Compound, Symmetry, Method, Remark, DOS near EF (about ±0.4 eV) [states/eV per atom], Spin polarisation of the electronic states near the Fermi level [%], Maximum site-projected spin moment [μ_B], ΔH_mix relative to TiCo8 (I4/mmm) and NbCo8 (I4/mmm) [meV atom⁻¹]
TiNbCo16, "C2/m, monoclinic", r2SCAN meta-GGA, doubtful, 0.857, -61.70, 1.717, -0.606